Simulation summary

* Ge dangling bond (backed by two Si and one Ge) with N in place of the Ge near the interface of SiO2 on relaxed Si0.5Ge0.5(001), d_int = 0.5 Å (in Si0.5Ge0.5, from interface #2): HISS (remark: one site in one model; one charge is only metastable; the same calculation in HSE06 missed its lab check) transition level above valence band of Si0.5Ge0.5 (-1/-2) 1.26 eV